Simulation summary

1. Ni6In2SnSb (space group P-6m2), neutral Sb-on-In antisite, 30-atom cell: DFT (r2SCAN) average DOS within approximately ±0.4 eV of the Fermi level 0.562 states/eV per atom